With PBEsol on HSE06 geometries, we obtain for a Ba–S defect pair (Ba(Hf)–S(O)) in monoclinic HfO2 in P21/c (defect charge +1, S = 1/2, O position (3 × Hf, d_avg = 2.08 Å), ~C1 point symmetry) (remark: this charge is never the stable one) a N↑ − N↓ summed over all Ba atoms of 0.03 electrons, a N↑ − N↓ summed over all Hf atoms of 0.03 electrons, a N↑ − N↓ summed over all O atoms of 0.49 electrons and a N↑ − N↓ summed over all S atoms of 0.45 electrons.